First-principles data

one B atom filling a single Sc vacancy 4.9 Å beneath the Al/Sc-terminated (111) facet of Al3Sc (B moves off-site on relaxation) was studied in RPBE on rescaled rev-vdW-DF2 geometries (remark: the same calculation in rev-vdW-DF2 missed its lab check on pure metals), where its substitutional impurity formation energy (μ_B set by gaseous BH3 minus 3/2 H2, μ_Sc by bulk solid Sc) equals 2.87 eV.